DFT results

We ran r2SCAN+rVV10 on BaCaMgCl₆ (space group P3̄1c) and found that its DOS effective mass md* of the conduction band is 0.84 mₑ, its effective density of states at the conduction band edge at 300 K is 1.9e+19 cm⁻³, its energy separation to the next conduction band is 0.18 eV, its hole mass is 5.8 mₑ, its effective hole mass for density of states calculations is 13 mₑ and its hole effective density of states (Nv) at 300 K is 1.1e+21 cm⁻³.